DFT results

pristine CoSi2(111) slab with Si-Co-Si trilayer termination after N adsorption at 12.8 per nm², 1.10 nm² supercell; r2SCAN+rVV10 (remark: a rebuilt layer, which a real surface needn't reach; from a provisional projection); mean ICOHP of the intact back bonds to Co before the modification (lifted surface Si bonded to 2 N of the added atoms): -1.73 eV; mean ICOHP of the intact back bonds to Co after the modification (lifted surface Si bonded to 2 N of the added atoms): -3.41 eV